Simulation summary

gaseous BH3(py)⁺, doublet, cation of: trihydrido(pyridine)boron / ωB97X-D3(BJ) / distance from the B centre to the nearest ligand H atom: 1.182 angstrom / longest B(center)–H(ligand) distance: 1.276 angstrom / distance between the boron and nitrogen atoms: 1.506 angstrom / H-B-H bond angle (min.): 57 deg / largest H–B–H bond angle: 118 deg / minimum bond angle θ(H–B–N): 113 deg
gaseous BH3(NCMe)⁺, doublet, cation of: (acetonitrile)trihydridoboron / ωB97X-D3(BJ) / distance from the B centre to the nearest ligand H atom: 1.177 angstrom / longest B(center)–H(ligand) distance: 1.276 angstrom / distance between the boron and nitrogen atoms: 1.481 angstrom / H-B-H bond angle (min.): 52 deg / largest H–B–H bond angle: 121 deg / minimum bond angle θ(H–B–N): 111 deg
gaseous BH(NH3)⁻, doublet, in loosely held pieces, anion of: amminehydridoboron / ωB97X-D3(BJ) (remark: the ion is at best metastable) / shortest boron–hydrogen distance: 1.251 angstrom / distance between the boron and nitrogen atoms: 3.476 angstrom